DFT results

r²SCAN predicts that AlHf2O3 (Cmcm, orthorhombic) has a magnetic moment of 0.00 μ_B/atom.